LiLuC2O6 in R-3, Zn_{Li}, 1 in 4 by vdW-DF-C09 -> computed largest energy gap near the Fermi level 4.158 eV, computed energy gap between occupied and unoccupied states 0.000 eV
Ta2Si in I4/mcm, (100) slab, 9.2 Å film by HSE06 -> density of states N(E) averaged over approximately E_F ± 0.2 eV 0.592 states/eV per atom
chalcopyrite GaAlAs2 in I-42d, (110) slab, 18.0 Å film by HSE06 -> computed min. direct gap 2.042 eV
TaMoCuAl8 in Cm, V_{Al}⁰ (next to 8 Al, 1 Mo and 3 Ta), 33-atom cell by r2SCAN+SOC -> density of states N(E) averaged over approximately E_F ± 0.4 eV 0.296 states/eV per atom
Ni4CuAl3 in P4/mmm, (110) slab, 4.1 Å film by r2SCAN -> WF 4.67 eV
ScRhZn4 in F-43m, Rh_{Zn}⁰, 24-atom cell, from the pure elements by HSE06 (remark: doubtful: it includes the strain energy of another functional's geometry) -> formation energy E_f 0.27 eV
Cd2CuP2O8 in P-1, (001) slab, 13.0 Å film by TM -> E_vac − E_VBM 6.40 eV
Cd4HgS4Se in Imm2, (010) slab, 4.2 Å film by HSE06 -> average nearest-neighbor distance ⟨d_NN⟩ 2.472 Å, height difference between the highest and lowest nuclei in the film 3.103 Å, min. internuclear distance 2.454 Å
PtCu3Al3 in R3m, Zn substituting for Al (next to 9 Al and 3 Pt), 1 in 12 by r2SCAN -> energy of substitution 0.38 eV
Hf2TaPt9 in P4/mmm, Ti_{Hf}, 1 in 4 by MACE-MPA-0 (machine-learned potential) -> energy of substitution 1.00 eV
RbKSc2S4 in P-6m2, Ca_{Sc}, 1 in 8 by rev-vdW-DF2 (remark: doubtful: it includes the strain energy of another functional's geometry) -> energy of substitution 1.83 eV
Y2CoSi2 in C2/m, (010) surface, 4.1 Å film by r2SCAN -> density of states N(E) averaged over approximately E_F ± 0.2 eV 0.480 states/eV per atom, degree of spin polarisation around E_F -34.94 %, maximum site-projected spin moment 1.314 μB
Ti6PtSn in Pm-3, neutral Sn vacancy, 32-atom cell, from the pure elements by PET-OMat-S (machine-learned potential) -> formation energy E_f 3.69 eV
ScTaCo2Bi2 in Pmn2_1 by GAM -> computed largest energy gap near the Fermi level 0.813 eV, computed energy gap between occupied and unoccupied states 0.813 eV
CsCuS in Cmcm, V_{Cs}⁰, 36-atom cell by DD-r2SCANH (remark: doubtful: the k-mesh, or the interpolation on it, may be too coarse) -> computed largest energy gap near the Fermi level 2.387 eV
CuSO3 in C2/m, V_{O}⁰ (3-fold site), 30-atom cell by SCAN+rVV10 -> total magnetic moment per cell 0.001 μB, maximum site-projected spin moment 0.613 μB
CsTaAsPO8 in Cm by r2SCAN (remark: doubtful: two programs disagree under PBEsol) -> m_e* 1.74 m₀
TaNbSe8 in P422, (100) surface, 17.6 Å film by r2SCAN -> density of states N(E) averaged over approximately E_F ± 0.2 eV 0.257 states/eV per atom
Pb2CdSnSe4 in R3m, (11-20) slab, 8.4 Å film by HSE12 -> E_vac − E_VBM 5.17 eV
BaMn2Al9 in P6/mmm by PBEsol -> K_0 75 GPa
Sn3GeSi10 in Cm by r2SCAN -> cell parameter a 13.35 Å, lattice parameter b 4.002 Å, c 12.11 Å
Sc2IrPt in Cmmm, V_{Pt}⁰, 32-atom cell, from the pure elements by PBEsol -> formation energy E_f 1.90 eV
MgLa2HfO6 in R-3, (11-20) surface, 11.4 Å film by PBEsol -> E_vac − E_VBM 5.87 eV
TiHf2NbO8 in Pmm2, Zr substituting for Hf (site 2 of 2), 1 in 4 by MACE-MPA-0 (machine-learned potential) -> energy of substitution 0.70 eV